DFT results

1. tetragonal InIrLa2 (space group P4/mmm): r²SCAN ε2^inter(0.5 eV) 55, ε2^inter(0.75 eV) 43, ε2^inter(1 eV) 42, ε2^inter(1.25 eV) 33, ε2^inter(1.5 eV) 27, ε2^inter(2 eV) 14